| Compound | Space group | Case | Functional | Remark | Result |
|---|---|---|---|---|---|
| α-aluminum(III) oxide | R-3c | O vacancy defect adjacent to C substituting for O (Vac_O–C_O), μ_tot(q = -1) = 1 μB, μ_tot(q = -2) = 0 μB, q = -2 in a metastable atomic configuration | r2SCAN | such values missed their lab check | emission FWHM at 0 K for electron capture in charge state -1 0.68 eV; emission linewidth at 0 K for hole capture by the -2 charge state 0.59 eV |
| w-aluminium nitride | - | N vacancy defect adjacent to an Al vacancy defect (Vac_N–Vac_Al), μ_tot(q = +1) = 1 μB, μ_tot(q = 0) = 0 μB, q = 0 in a metastable atomic configuration | DD-r²SCAN | such values missed their lab check | emission FWHM at 0 K for electron capture in charge state +1 0.59 eV; emission linewidth at 0 K for hole capture by the 0 charge state 0.54 eV |
| m-hafnium(IV) oxide | - | Ni interstitial (Ni_i), total magnetic moment 0 μB for q = 0 and 1 μB for q = -1 | DD-r²SCAN | a lower electronic state was found; one charge is never the lowest (negative U); the host also self-traps holes; such values missed their lab check | emission linewidth at 0 K for hole capture by the -1 charge state 0.56 eV |
| monoclinic ZrO2 | P21/c | Bi on Zr's site, net spin 1 μB at charge 0 and 0 μB at charge -1 | HSE06 | one charge is never the lowest (negative U); such values missed their lab check | emission FWHM at 0 K for electron capture in charge state 0 0.59 eV |